{"formula": "polar orthorhombic (Pca21) HfO2 with Y on 6.25% of the cation sites, Ti on 3.12% of the cation sites and compensating vacancies on 1.56% of the O sites", "case": "stress-free, one quasi-random Hf29Y2TiO63 cell, uniform polarization reversal through the tetragonal structure", "xc": "LDA", "remark": "not checked against measurements; the tetragonal structure is distorted", "ferroelectric switching barrier [meV per formula unit]": 48.1, "energy of the switched state relative to the initial state, with the dopant sites unchanged [meV per formula unit]": 1.3, "P_s along c (ΔP/2) [μC/cm²]": 51.6}
{"formula": "wurtzite ZnO", "sg": "P63mc", "case": "interstitial Ar", "xc": "DD-RSH-CAM", "remark": "a lower state may be missing; the carriers may be the host's own; the host's gap may be too wide; this method missed its lab check", "(1+/0) defect level above the top of the valence band [eV]": 1.73, "(1+/0) defect level below the bottom of the conduction band [eV]": 2.21}
{"formula": "the reaction CH3C(C)C* → CH2C(C)C* + H* on Ru(10-15)", "xc": "r2SCAN+rVV10//rev-vdW-DF2", "remark": "the same calculation in rev-vdW-DF2 missed its lab check", "E_a from the adsorbed reactant [eV]": 0.52}
{"formula": "diamond cubic Si", "sg": "Fd-3m", "case": "Sn on Si's site next to interstitial Si, charge +1, spin 1/2, about Cs symmetry, nucleus: Si with 4 Si at 2.35 to 2.36 Å, 4.5 Å from the atom with the most spin, mean of 2 alike", "xc": "DD-PBE0 on HSE06 geometries", "remark": "this charge is never the stable one; the isotropic part lacks core polarization", "Fermi-contact hyperfine coupling a for silicon-29 [MHz]": -64.9, "anisotropic HF interaction constant b for ²⁹Si (defined by A∥ = a + 2b) [MHz]": -2.05}
{"formula": "the gas-phase dissociation CuCl(PMe3) → Cu(PMe3) + Cl", "xc": "B2GP-PLYP-D3(BJ)//ωB97X-D3(BJ)", "remark": "not checked against measurements", "bond cleavage energy at 0 K [eV]": 5.20}
{"formula": "amorphous In2O3", "case": "O atom (bonded to 3 In; 3.05 Å from the defect) at interstitial H (charge -1; as a hydroxyl; nearest metals In at 2.7 Å, In at 2.8 Å, In at 2.9 Å, In at 3.0 Å and In at 3.1 Å)", "xc": "LAK on r2SCAN geometries", "remark": "such values missed their lab check; a learned potential made the glass; it may ionize in a larger cell; metals trap two of the electrons, and in HSE06 such forms are almost never as stable as charge +1", "¹⁷O quadrupolar coupling constant C_Q [MHz]": 5.22}
{"formula": "amorphous InGaZnO4", "case": "O atom (neighbours Zn at 2.09 Å (which has 5 O), Ga at 2.11 Å (5 O), In at 2.14 Å (5 O), In at 2.18 Å (5 O)), defect-free, quenched sample 2, 1 eV broadening, energy scale calibrated to ZnO's measured peak", "xc": "LAK with a full core hole on r2SCAN geometries", "remark": "not checked against measurements; a learned potential made the glass", "absolute height of the 1st of 5 peaks in the oxygen K-edge absorption spectrum [Mb]": 0.88, "O K-edge XAS peak cross-section (peak 2 of 5) [Mb]": 0.91, "oxygen K-edge X-ray absorption cross section at peak 3 of 5 [Mb]": 0.75, "σ_peak (O K-edge, peak 4 of 5) [Mb]": 0.64, "σ_peak (O K-edge, peak 5 of 5) [Mb]": 0.43}
{"formula": "the gas-phase reaction HfF4(OH2) → HfF4 + H2O", "xc": "PBE0-D3(BJ)", "length of the Hf-O bond to the dissociating ligand before dissociation [angstrom]": 2.363, "cumulative Wiberg-Mayer bond order of the leaving ligand to the remaining fragment": 0.27, "relaxed stretching force constant of the bond being broken [N/m]": 67, "q_Bader(leaving ligand) in the reactant [e]": 0.06, "D_e to unrelaxed fragments [kJ mol⁻¹]": 94}
{"formula": "the gas-phase reaction TiI4 → TiI3 + I", "xc": "ωB97M(2)//PBE0-D3(BJ)", "remark": "not checked against measurements", "enthalpy of reaction at 298 K [kJ mol⁻¹]": 263.1}
{"formula": "F/a-SiO2 at 4.1 F atoms nm⁻²", "case": "N atom (bonded to 2 C, and to Si of the surface) of intact adsorbed pyridine, θ = 0.69 nm⁻²", "xc": "r2SCAN on r2SCAN+rVV10 geometries", "remark": "one small patch, and a learned potential made the glass; the surface is metastable, as it has a lower form", "ground-state partial charge on N from Bader analysis [e]": -1.39, "Bader charge of N with the core hole (hole charge included) [e]": -1.23, "core-hole-induced increase in the adsorbate's Bader electron count (overestimates CT)": 0.12}
{"formula": "free-standing (01-11) film of 6 cation layers cut from hexagonal (P-3m1) La2O3", "case": "2×1 slab with HCl adsorbed on both sides, 3 per 55 Å² on each, indexed to a 3.9 × 3.9 × 6.1 Å cell", "xc": "one-shot HSE06 on r2SCAN+rVV10 orbitals and geometries", "remark": "not checked against measurements; sensitive to the arrangement of H", "ionisation energy minus that of the adsorbate-free film (taken from the bulk valence band edge, mean of both sides) [eV]": 2.23}
{"formula": "amorphous Al2O3 with 7.2 OH per nm²", "case": "surface O atom (bonded to O and 2 Al; 1.9 Å below the adsorbate-free surface's top heavy atom) beside reacted XeF2 (split into Xe (with no bond to the surface) and 2 × F (on Al)), coverage 0.90 per nm²", "xc": "PBEsol ΔSCF on r2SCAN+rVV10 geometries", "remark": "its lab check passed, but had no case like this; one small patch, and a learned potential made the glass; the surface is metastable, as it has a lower form; other products may be lower; less sure, as electrons probably drifted into a level that the hole pulls down", "O 1s binding energy (referenced to the vacuum level of the adsorbate-free surface, calibrated to one measured line) [eV]": 538.55, "ΔE_B(O 1s) relative to the substrate line [eV]": 2.51}